Simulation summary

| Crystal | Symmetry | System | Method | Remark | Energy of substitution [eV] |
|---|---|---|---|---|---|
| rhombohedral perovskite KNbO$_3$ | - | Nb-site Se (SeNb), 1 in 9 | r2SCAN | - | 9.51 |
| SbSI | C2/m | I-site Te (TeI), 1 in 12 | OFR2 | doubtful: it includes the strain energy of another functional's geometry | 1.60 |
| chalcopyrite CdGeP$_2$ | - | P-site Si (SiP), 1 in 16 | HSE06 | doubtful: it includes the strain energy of another functional's geometry | 1.64 |
| Sc$_4$SnBiN$_2$ | P$\bar{6}$m2 | N-site O (ON), 1 in 8 | PBEsol | - | -1.77 |